Task: estimate the rev-vdW-DF2 result for orthorhombic scandium disilicide [Cmcm].
Answer: N(E) within ~0.2 eV of EF 0.372 states/eV per atom

Q: What does HSE03+SOC give for rhombohedral ordered ScGa0.5Al1.5 [R-3m]?
A: The N(E) within ~0.2 eV of EF is 0.477 states/eV per atom.

Q: What does r2SCAN-L give for Hf2NiAu [P4mm] (on the lattice of Ti2NiAu)?
A: The N(E) within ~0.2 eV of EF is 0.505 states/eV per atom and the average Fermi velocity is 4.506 10⁵ m/s.

Task: estimate the DFT (r2SCAN) result for Nb2C [Pnnm].
Answer: N(E) within ~0.2 eV of EF 0.397 states/eV per atom, polarization-averaged intraband plasma energy 3.809 eV and directionally averaged resistivity–mean free path product 15.97 10⁻¹⁶ Ω m²